First-principles data

* Ti₂SnZrSe₈, free-standing 2D crystal: PBE ΔE_mix vs. isostructural 2D ZrTiSe₄ and 2D SnTiSe₄ 14.60 meV per atom